Computed values

cyclo-CH$_2$CH$_2$CHCHCH/IrAl(110) (Al/Ir termination) by RPBE//rev-vdW-DF2 (remark: the same calculation in rev-vdW-DF2 missed its lab check) → formation energy (reference species: CH$_4$(g), H$_2$(g)) 5.63 eV
oxygen interstitial defect in amorphous In-Ga-Zn oxide of metal composition In:Ga:Zn = 1:1:2, at a site where it rests at charge 0 as a peroxide ion, with O bonded to Ga at 1.90 Å, In at 2.47 Å, and O bonded to Ga at 1.89 Å, Zn at 2.03 Å, Fermi level at the conduction band minimum, against ½O2 by HISS (remark: a learned potential made the glass; not checked against measurements, and a related check on crystals missed; a single hole may be bound too weakly; one site in one model; a lower form of another sort isn't counted) → energy of formation for charge state -1 0.80 eV
self-trapped holes (peroxide, charge state +2) in amorphous In-Zn-O (In:Zn = 2:1), on atoms within a few Å of an O site at the top of the valence band, originally bonded to Zn at 1.98 Å, Zn at 1.98 Å, In at 2.09 Å, In at 2.21 Å, Fermi level at the conduction band minimum, against the perfect film by HISS (remark: a learned potential made the glass; not checked against measurements, and a related check on crystals missed; one site in one model) → energy of formation for charge state +2 3.40 eV
fluorine incorporated in place of oxygen in an amorphous oxide of In, Ga and Zn in the atomic ratio 2:3:1, site average, E$_F$ at the conduction-band edge, referenced to ½F$_2$ and ½O$_2$ by HSE (remark: a learned potential made the glass; not checked against measurements; some of its traps are shallow in r2SCAN, and may ionise in a larger cell) → energy of formation for charge state -1 0.65 eV
a-Ga-Zn-O (Ga:Zn = 1:5) containing an O_i defect, site relaxing to a peroxide at q = 0, first O: d(O–Ga) = 1.94 Å, d(O–Zn) = 2.05, 2.23 Å, second O: d(O–Zn) = 1.97, 2.14 Å, E$_F$ = E$_{CBM}$, μ_O = ½E(O$_2$) by DD-PBE0 (remark: a learned potential made the glass; not checked against measurements, and a related check on crystals missed; one site in one model) → energy of formation for charge state 0 0.91 eV, energy of formation for charge state -2 -2.22 eV
cyclo[C(C)CCCCHCH] surface species on ruthenium (10$\bar{1}$5) by rev-vdW-DF2 (remark: this method missed its lab check) → formation energy (reference species: CH$_4$(g), H$_2$(g)) 7.83 eV
CNH$_2$ on the Ni/Si-terminated (111) surface of NiSi by optB88-vdW//rev-vdW-DF2 (remark: the same calculation in rev-vdW-DF2 missed its lab check) → formation energy w.r.t. CH$_4$(g) + NH$_3$(g) + H$_2$(g) 1.38 eV
cyclo[CH$_2$CH$_2$CH$_2$CHCHCH] adsorbed on the mixed Ru/Si-terminated (110) surface of CsCl-type RuSi by rev-vdW-DF2 (remark: this method missed its lab check) → formation energy (reference species: CH$_4$(g), H$_2$(g)) 4.83 eV
chlorine incorporated in place of oxygen in an amorphous oxide of In, Ga and Zn in the atomic ratio 3:2:1, on the oxygen site formerly bound to gallium at 1.88 Å, zinc at 1.98 Å and indium at 2.36 and 2.58 Å, Fermi energy at the conduction band edge, with respect to ½Cl$_2$ and ½O$_2$ by HSE06 (relaxed in HSE06) (remark: a learned potential made the glass; not checked against measurements; one site in one model; includes a lasting rearrangement of the glass) → energy of formation for charge state -1 2.82 eV
Ni(CH2CHCH2) adsorbed on Si-terminated NiSi2(111) by RPBE//rev-vdW-DF2 (remark: the same calculation in rev-vdW-DF2 missed its lab check) → formation energy with Ni(s), CH$_4$(g) and H$_2$(g) as reference states 2.46 eV
Mo(CH2CCH2)Cp(CO)2 adsorbed on Mo(321) by rev-vdW-DF2 (remark: this method missed its lab check) → energy of formation from Mo(s), CH$_4$(g), H$_2$O(g) and H$_2$(g) 7.08 eV
SiF2N(CH3)2 adsorbed on Si-terminated TaSi2(10-12) by r²SCAN+rVV10//rev-vdW-DF2 (remark: the same calculation in rev-vdW-DF2 missed its lab check) → E$_{form}$ relative to CH$_4$, NH$_3$, SiH$_4$, HF and H$_2$ gases -2.82 eV